{"formula": "BaSr₃Cu₂O₄Se₂", "sg": "I4mm", "xc": "LDA", "remark": "doubtful: it includes the strain energy of another functional's geometry", "energy relative to the composition-weighted average of Ba₂CuO₂Se and Sr₂CuO₂Se in their P4/mmm forms [meV per atom]": 5.526}